Simulation summary

When As segregated at the Σ9 (114)[1-10] symmetric tilt grain boundary in bcc Mo (Γ = 1/0.84 atoms/nm²) is calculated with RPBE (remark: only its sign in r2SCAN was checked against measurements), the effect of solute on work of separation, per solute atom, Rice-Wang (positive = cohesion-enhancing, negative = embrittling), ground-state solute site on either fracture surface is -1.64 eV.
We ran RPBE on Mg substituting for Ni at the (011) twin boundary in MnP-type NiSi (one solute atom per 0.66 nm²) (remark: not checked against measurements) and found that its effect of solute on work of separation, per solute atom, Rice-Wang (positive = cohesion-enhancing, negative = embrittling), ground-state solute site on either fracture surface is -1.31 eV.